harmonic transition-state theory on RPBE//rev-vdW-DF2 predicts that CH$_{2}$CHCCHCHCHC* → CHCHCCHCHCHC* + H* on Rh(111) has a log10 of the forward rate constant in s⁻¹ (200 °C) of 8.3, a log10 of the forward rate constant in s⁻¹ (300 °C) of 9.1, a log10 of the forward rate constant in s⁻¹ (400 °C) of 9.7 and a log10 of the backward rate constant in s⁻¹ (300 °C, per site at unit coverages) of 8.0.
harmonic transition-state theory on optB88-vdW//rev-vdW-DF2 gives the elementary step SiH$_{2}$N(CH$_{3}$)$_{2}$* → SiHN(CH$_{3}$)$_{2}$* + H* over the silicon-terminated (021) facet of C49-phase TiSi$_{2}$ (axis convention a < c < b) (remark: the same calculation in rev-vdW-DF2 missed its lab check on barriers) a log10 of the forward rate constant in s⁻¹ (200 °C) of 10.2, a log10 of the forward rate constant in s⁻¹ (300 °C) of 10.7, a log10 of the forward rate constant in s⁻¹ (400 °C) of 11.1 and a log10 of the backward rate constant in s⁻¹ (300 °C, per site at unit coverages) of 6.9.
harmonic transition-state theory on r²SCAN+rVV10//rev-vdW-DF2 predicts that CH$_{3}$NCH$_{2}$(ads) → CH$_{3}$NCH(ads) + H(ads) on Al-terminated Al$_{3}$Ta(110) (remark: the same calculation in rev-vdW-DF2 missed its lab check on barriers) has a log10 of the forward rate constant in s⁻¹ (200 °C) of 3.1, a log10 of the forward rate constant in s⁻¹ (300 °C) of 4.9, a log10 of the forward rate constant in s⁻¹ (400 °C) of 6.2 and a log10 of the reaction probability per collision from the gas (300 °C) of 0.0.
harmonic transition-state theory on r²SCAN+rVV10//rev-vdW-DF2 gives CH$_{3}$C(CH)NC(CH$_{3}$)(O)O* → CH$_{3}$C(CH)NC(CH$_{3}$)O* + O* on Cu(111) (remark: the same calculation in rev-vdW-DF2 missed its lab check on barriers) a log10 of the forward rate constant in s⁻¹ (200 °C) of 10.8, a log10 of the forward rate constant in s⁻¹ (300 °C) of 11.2, a log10 of the forward rate constant in s⁻¹ (400 °C) of 11.5 and a log10 of the backward rate constant in s⁻¹ (300 °C, per site at unit coverages) of 4.4.
harmonic transition-state theory on optB88-vdW//rev-vdW-DF2 gives SiClOH* → OH* + SiCl* on Ru/Si-terminated RuSi(110) with the CsCl structure (remark: the same calculation in rev-vdW-DF2 missed its lab check on barriers) a log10 of the forward rate constant in s⁻¹ (200 °C) of 0.4, a log10 of the forward rate constant in s⁻¹ (300 °C) of 2.5, a log10 of the forward rate constant in s⁻¹ (400 °C) of 3.9 and a log10 of the backward rate constant in s⁻¹ (300 °C, per site at unit coverages) of 8.4.
harmonic transition-state theory on optB88-vdW//rev-vdW-DF2 gives the loss of one H atom from adsorbed CH$_{3}$CH(CH$_{3}$)NCHCHNC(CH$_{2}$)CH$_{3}$ to the Al/Co-terminated CoAl(110) surface, leaving CH$_{3}$CH(CH$_{3}$)NCHCHNC(CH)CH$_{3}$* and H* (remark: the same calculation in rev-vdW-DF2 missed its lab check on barriers; the program warned about an electronic state) a log10 of the forward rate constant in s⁻¹ (200 °C) of 11.3, a log10 of the forward rate constant in s⁻¹ (300 °C) of 11.7, a log10 of the forward rate constant in s⁻¹ (400 °C) of 11.9, a log10 of the backward rate constant in s⁻¹ (300 °C, per site at unit coverages) of 8.0 and a log10 of the reaction probability per collision from the gas (300 °C) of 0.0.
harmonic transition-state theory on RPBE//rev-vdW-DF2 predicts that H–acac bond cleavage in adsorbed Hacac to give acac* and H* on the (0001) face of Ru (Hacac: acetylacetone (enol), acac: acetylacetonate) (remark: the reactant is unbound in this method, so this means little) has a log10 of the forward rate constant in s⁻¹ (200 °C) of 7.7, a log10 of the forward rate constant in s⁻¹ (300 °C) of 8.7 and a log10 of the forward rate constant in s⁻¹ (400 °C) of 9.4.
harmonic transition-state theory on r²SCAN+rVV10//rev-vdW-DF2 gives the reaction dmap* + N2H4* → Hdmap* + NH2NH* on Ni(111) (Hdmap: 1-dimethylamino-2-propanol, dmap: 1-dimethylamino-2-propoxide) (remark: the same calculation in rev-vdW-DF2 missed its lab check on barriers; the saddle is only one stage's, and another may be higher; DFT didn't follow the whole path) a log10 of the forward rate constant in s⁻¹ (200 °C, per site at unit coverages) of 4.0, a log10 of the forward rate constant in s⁻¹ (300 °C, per site at unit coverages) of 5.5, a log10 of the forward rate constant in s⁻¹ (400 °C, per site at unit coverages) of 6.7 and a log10 of the backward rate constant in s⁻¹ (300 °C, per site at unit coverages) of 9.8.
harmonic transition-state theory on RPBE//rev-vdW-DF2 predicts that the reaction Al(CH3)2F* → Al(CH3)2* + F* on Mo(111) has a log10 of the forward rate constant in s⁻¹ (200 °C) of 6.2, a log10 of the forward rate constant in s⁻¹ (300 °C) of 7.4, a log10 of the forward rate constant in s⁻¹ (400 °C) of 8.2, a log10 of the backward rate constant in s⁻¹ (300 °C, per site at unit coverages) of 10.1 and a log10 of the reaction probability per collision from the gas (300 °C) of 0.0.
harmonic transition-state theory on rev-vdW-DF2 gives the reaction HN(CH3)2* → N(CH3)2* + H* on N-terminated ε-TaN(10-11) (remark: this method missed its lab check on barriers) a log10 of the forward rate constant in s⁻¹ (200 °C) of 6.1, a log10 of the forward rate constant in s⁻¹ (300 °C) of 7.3, a log10 of the forward rate constant in s⁻¹ (400 °C) of 8.2, a log10 of the backward rate constant in s⁻¹ (300 °C, per site at unit coverages) of -1.4 and a log10 of the reaction probability per collision from the gas (300 °C) of 0.0.
harmonic transition-state theory on r²SCAN+rVV10//rev-vdW-DF2 gives the loss of one H atom from adsorbed CH$_{2}$CHCCH to the Al/Rh-terminated RhAl(110) surface, leaving CH$_{2}$CHCC* and H* (remark: the same calculation in rev-vdW-DF2 missed its lab check on barriers) a log10 of the forward rate constant in s⁻¹ (200 °C) of 1.8, a log10 of the forward rate constant in s⁻¹ (300 °C) of 4.1, a log10 of the forward rate constant in s⁻¹ (400 °C) of 5.7, a log10 of the backward rate constant in s⁻¹ (300 °C, per site at unit coverages) of 5.3 and a log10 of the reaction probability per collision from the gas (300 °C) of 0.0.
harmonic transition-state theory on optB88-vdW//rev-vdW-DF2 predicts that WF$_{4}$* → WF$_{3}$* + F* on W(110) (remark: the same calculation in rev-vdW-DF2 missed its lab check on barriers) has a log10 of the forward rate constant in s⁻¹ (200 °C) of 5.8, a log10 of the forward rate constant in s⁻¹ (300 °C) of 7.1, a log10 of the forward rate constant in s⁻¹ (400 °C) of 7.9, a log10 of the backward rate constant in s⁻¹ (300 °C, per site at unit coverages) of 4.8 and a log10 of the reaction probability per collision from the gas (300 °C) of 0.0.
harmonic transition-state theory on r²SCAN+rVV10//rev-vdW-DF2 gives CH$_{2}$C(ads) → CH$_{2}$(ads) + C(ads) on mixed-terminated (Co/Si) CoSi(100) (remark: the same calculation in rev-vdW-DF2 missed its lab check on barriers; the slab's lower magnetic state isn't used) a log10 of the forward rate constant in s⁻¹ (200 °C) of -6.7, a log10 of the forward rate constant in s⁻¹ (300 °C) of -3.2 and a log10 of the forward rate constant in s⁻¹ (400 °C) of -0.8.
harmonic transition-state theory on r²SCAN+rVV10//rev-vdW-DF2 gives the loss of one H atom from adsorbed Hf(NH$_{2}$)I$_{4}$ to the Hf/N-terminated HfN(100) surface, leaving Hf(NH)I$_{4}$* and H* (remark: the same calculation in rev-vdW-DF2 missed its lab check on barriers; the program warned about an electronic state) a log10 of the forward rate constant in s⁻¹ (200 °C) of 0.0, a log10 of the forward rate constant in s⁻¹ (300 °C) of 2.3, a log10 of the forward rate constant in s⁻¹ (400 °C) of 3.8 and a log10 of the backward rate constant in s⁻¹ (300 °C, per site at unit coverages) of -3.7.
harmonic transition-state theory on r²SCAN+rVV10//rev-vdW-DF2 gives the loss of one H atom from adsorbed AlH$_{3}$F to the Al/Ir-terminated IrAl(110) surface, leaving AlH$_{2}$F* and H* (remark: the same calculation in rev-vdW-DF2 missed its lab check on barriers; the barrier may be too low, as DFT didn't follow the whole path) a log10 of the forward rate constant in s⁻¹ (200 °C) of 11.4, a log10 of the forward rate constant in s⁻¹ (300 °C) of 11.7 and a log10 of the forward rate constant in s⁻¹ (400 °C) of 12.0.
harmonic transition-state theory on r²SCAN+rVV10//rev-vdW-DF2 gives SiBrCl$_{2}$(ads) → SiBrCl(ads) + Cl(ads) on Si-terminated Mo$_{3}$Si(110) (remark: the same calculation in rev-vdW-DF2 missed its lab check on barriers) a log10 of the forward rate constant in s⁻¹ (200 °C) of 8.6, a log10 of the forward rate constant in s⁻¹ (300 °C) of 9.4, a log10 of the forward rate constant in s⁻¹ (400 °C) of 9.9 and a log10 of the backward rate constant in s⁻¹ (300 °C, per site at unit coverages) of 10.1.
harmonic transition-state theory on r²SCAN+rVV10//rev-vdW-DF2 gives the reaction of adsorbed Ta(CH$_{3}$) with adsorbed H to give adsorbed Ta and adsorbed CH$_{4}$ on the Si-terminated (10$\bar{1}$2) surface of TaSi$_{2}$ (remark: the same calculation in rev-vdW-DF2 missed its lab check on barriers; the saddle is only one stage's, and another may be higher; DFT didn't follow the whole path) a log10 of the forward rate constant in s⁻¹ (200 °C, per site at unit coverages) of 1.4, a log10 of the forward rate constant in s⁻¹ (300 °C, per site at unit coverages) of 3.4, a log10 of the forward rate constant in s⁻¹ (400 °C, per site at unit coverages) of 4.8 and a log10 of the backward rate constant in s⁻¹ (300 °C, per site at unit coverages) of 10.0.
harmonic transition-state theory on RPBE//rev-vdW-DF2 predicts that the reaction Al(iPr-amd)(C2H5)2* → Al(C2H5)2* + iPr-amd* on Al-terminated θ-CuAl2(001) (iPr-amd: N,N'-diisopropylacetamidinate) (remark: the saddle has no imaginary mode on a rigid slab; DFT didn't follow the whole path; the reactant is unbound in this method, so this means little) has a log10 of the forward rate constant in s⁻¹ (200 °C) of 2.6, a log10 of the forward rate constant in s⁻¹ (300 °C) of 4.3 and a log10 of the forward rate constant in s⁻¹ (400 °C) of 5.4.
harmonic transition-state theory on r²SCAN+rVV10//rev-vdW-DF2 gives the reaction CH3OH* → CH3O* + H* on Ir(111) precovered with 13.6 F per nm² (1.03 nm² cell) (remark: the same calculation in rev-vdW-DF2 missed its lab check on clean surfaces' barriers) a log10 of the forward rate constant in s⁻¹ (200 °C) of -4.7, a log10 of the forward rate constant in s⁻¹ (300 °C) of -1.5, a log10 of the forward rate constant in s⁻¹ (400 °C) of 0.8 and a log10 of the backward rate constant in s⁻¹ (300 °C, per site at unit coverages) of 8.4.
harmonic transition-state theory on optB88-vdW//rev-vdW-DF2 gives CHNCH$_{2}$CH$_{2}$N* → NCH$_{2}$CH$_{2}$N* + CH* on Al/Ni-terminated NiAl(110) (remark: the same calculation in rev-vdW-DF2 missed its lab check on barriers) a log10 of the forward rate constant in s⁻¹ (200 °C) of 2.5, a log10 of the forward rate constant in s⁻¹ (300 °C) of 4.4, a log10 of the forward rate constant in s⁻¹ (400 °C) of 5.8 and a log10 of the backward rate constant in s⁻¹ (300 °C, per site at unit coverages) of 2.0.
harmonic transition-state theory on r²SCAN+rVV10//rev-vdW-DF2 predicts that cleavage of adsorbed cyclo[CH(SiI$_{2}$)CHCHCHCH] into adsorbed cyclopentadienyl and adsorbed SiI$_{2}$ on the Si-terminated NbSi$_{2}$(10$\bar{1}$2) surface (remark: the same calculation in rev-vdW-DF2 missed its lab check on barriers; a bond is so stretched that an adsorbate may be little more than its pieces; further bonds break past the saddle) has a log10 of the forward rate constant in s⁻¹ (200 °C) of 0.5, a log10 of the forward rate constant in s⁻¹ (300 °C) of 2.9 and a log10 of the forward rate constant in s⁻¹ (400 °C) of 4.5.
harmonic transition-state theory on rev-vdW-DF2 gives the reaction Al(CH3)3Cl* + TiCpCl2* → Ti(CH3)CpCl2* + Al(CH3)2Cl* on Al-terminated γ-TiAl(110) (remark: this method missed its lab check on barriers; a lower minimum lies just before the saddle; only an estimate, as no saddle converged) a log10 of the forward rate constant in s⁻¹ (200 °C, per site at unit coverages) of -1.6, a log10 of the forward rate constant in s⁻¹ (300 °C, per site at unit coverages) of 1.2 and a log10 of the forward rate constant in s⁻¹ (400 °C, per site at unit coverages) of 3.2.
harmonic transition-state theory on rev-vdW-DF2 gives the decomposition of chemisorbed or physisorbed SiFI3 to surface-bound SiFI2 and I on Ni/Si-terminated NiSi(111) (remark: this method missed its lab check on barriers) a log10 of the forward rate constant in s⁻¹ (200 °C) of 11.8, a log10 of the forward rate constant in s⁻¹ (300 °C) of 12.0, a log10 of the forward rate constant in s⁻¹ (400 °C) of 12.1, a log10 of the backward rate constant in s⁻¹ (300 °C, per site at unit coverages) of -4.0 and a log10 of the reaction probability per collision from the gas (300 °C) of -0.1.
harmonic transition-state theory on rev-vdW-DF2 predicts that the dissociation of cyclo[CCH$_{2}$CH$_{2}$CHCHCH$_{2}$CH$_{2}$CH]* into cyclo[CCH$_{2}$CHCHCHCH$_{2}$CH$_{2}$CH]* and H* on the Si-terminated IrSi(011) surface (axes b < a < c) (remark: this method missed its lab check on barriers) has a log10 of the forward rate constant in s⁻¹ (200 °C) of 11.0, a log10 of the forward rate constant in s⁻¹ (300 °C) of 11.5, a log10 of the forward rate constant in s⁻¹ (400 °C) of 11.9 and a log10 of the backward rate constant in s⁻¹ (300 °C, per site at unit coverages) of 10.0.